{"formula": "O vacancy occupied by a single H atom in amorphous In-Ga-Sn-O (In:Ga:Sn = 4:1:1)", "xc": "HSE06 hybrid DFT", "remark": "a learned potential made the glass; not checked against measurements; the RPA puts such levels lower in energy; some of its traps are shallow in r2SCAN, and may ionise in a larger cell; leaves out sites that trap nothing; at some sites another trap is over 1 eV lower", "SD of the (+1/-1) CTL over sites [eV]": 0.28, "σ of ε(+1/-1) over sites, after any downhill hop at each charge [eV]": 0.41}
{"formula": "polar orthorhombic (Pca21) HfO2 with Sc on 6.25% of the cation sites and V on 6.25% of the cation sites", "case": "stress-free, one quasi-random Hf28Sc2V2O64 cell", "xc": "DFT-LDA", "mean static relative permittivity at constant strain": 25.2, "static relative permittivity εr along the long axis a at constant strain": 22.9, "static relative permittivity εr along the b axis at constant strain": 27.5, "static dielectric constant parallel to the polarization axis c at constant strain": 25.1}
{"formula": "EtOH adsorbed on fluorinated monoclinic ZrO2(001), with 7.5 bridging F per nm²", "case": "coverage 0.93 per nm², intact", "xc": "r²SCAN+rVV10", "remark": "not checked against measurements", "adsorption energy, negative when adsorption is favourable [eV]": -1.49}
{"formula": "diamond-cubic Ge", "sg": "Fd-3m", "case": "substitutional mercury (HgGe), at the measured lattice, charge -1, spin 1/2, about Cs symmetry, nucleus: Ge with 4 Ge at 2.45 Å, 3.94 Å from the atom with the most spin, mean of 2 alike", "xc": "DD-PBE0 on HSE06 geometries", "remark": "probably depends on the cell's size; sensitive to the k-mesh", "Voronoi atomic spin population ρ [electrons]": 0.030}
{"formula": "amorphous InGaZnO_x (In/Ga/Zn molar ratio 3/2/1)", "case": "Ga atom (bonded to 5 O at 1.85 to 2.04 Å), defect-free, quenched sample 3", "xc": "HSE06 on r²SCAN geometries", "remark": "such values missed their lab check; a learned potential made the glass", "⁷¹Ga quadrupolar coupling constant C_Q [MHz]": 10.3}
{"formula": "the reaction MoO2F2* → MoOF2* + O* on Mo(110) precovered with 10.7 NH per nm²", "case": "1.12 nm² cell", "xc": "r²SCAN+rVV10//rev-vdW-DF2", "remark": "the same calculation in rev-vdW-DF2 missed its lab check on clean surfaces' barriers; the barrier may be too high, as the path starts above the reactants' lowest state; the saddle has no imaginary mode on a rigid slab; the layer rearranges into a higher form than its reference, and a lower one may exist; the clean surface was searched harder than the layer; the saddle is mainly another motion than the bond's breaking", "transition-state energy relative to that on the clean surface, both referenced to the gas phase [eV]": 1.97}
{"formula": "4H-CSi", "case": "boron–scandium defect pair (BC–ScSi), 4H polytype, charge -1, spin 1/2, on the hexagonal site of C and the quasi-cubic site of Si, about Cs symmetry, nucleus: Si with 4 C at 1.88 to 1.89 Å, 3.28 Å from the atom with the most spin", "xc": "HSE06 hybrid DFT", "remark": "the isotropic part lacks core polarization", "isotropic part of the ²⁹Si hyperfine tensor [MHz]": -14.0, "silicon-29 dipolar hyperfine coupling constant (A∥ − A_iso)/2 [MHz]": -0.77}
{"formula": "surface step Si3H8* + F* → SiH3SiH2SiH2* + HF* on ZrSi2(021) (Si termination, cell setting c < a < b)", "xc": "optB88-vdW//rev-vdW-DF2", "remark": "not checked against measurements; an adsorbed state has a lower form, perhaps behind a barrier; a pose with a barely broken bond is lower", "reaction energy at infinite separation of the adsorbed species [eV]": 0.30}
{"formula": "hydroxylated α-Al2O3(0001), with 15.3 bridging OH per nm²", "case": "reaction O-WF5* + H2O → O-WF4(OH)* + HF (co-reactant's ligand exchange; following O-H* + WF6 → O-WF5* + HF; the grafted W is bonded to one O of the surface), 1.37 nm² cell", "xc": "r²SCAN+rVV10", "remark": "not checked against measurements", "pre-reaction adsorption energy (negative = energetically favorable) [eV]": -0.72, "reaction energy ΔE at the best site sampled, with reactants and products at infinite separation [eV]": -0.04}
{"formula": "wurtzite GaN", "sg": "P63mc", "case": "Ca on Ga's site next to a vacancy of N, charge +1, spin 1/2, about Cs symmetry, nucleus: Ca with 3 N at 2.21 to 2.25 Å, part of the defect, 3.21 Å from the atom with the most spin", "xc": "HSE06 hybrid DFT", "remark": "the isotropic part lacks core polarization", "smallest-magnitude principal value of the ⁴³Ca hyperfine tensor [MHz]": -35.3, "principal ⁴³Ca hyperfine coupling of middle magnitude [MHz]": -35.5, "largest-magnitude principal value of the ⁴³Ca hyperfine tensor [MHz]": -51.4}
{"formula": "the reaction CHCHN* → C2H2* + N* on Al-terminated Ni2Al3(10-11)", "xc": "rev-vdW-DF2", "remark": "the surface itself rearranges; a much lower path may exist", "breaking C-N bond distance at the TS [angstrom]": 1.79, "absolute value of the transition-state imaginary frequency, frozen slab [cm^-1]": 254, "Q_ads^TS (Bader, net) [e]": -3.63, "E_ZPE(TS) − E_ZPE(IS) [eV]": -0.10}
{"formula": "parallel bilayer of GaSe-type GaTe in AbbA BccB stacking", "case": "sites lettered from the bottom, anions in capitals", "xc": "rev-vdW-DF2", "remark": "not checked against measurements", "electrostatic potential of the top vacuum region relative to the bottom one [mV]": -50.8, "interlayer shear phonon frequency with the layers treated as rigid [cm^-1]": 12.8, "wavenumber of the rigid-layer breathing mode [cm^-1]": 21.6, "avg. ESP at upper-layer atoms minus avg. ESP at lower-layer atoms [mV]": -52.6}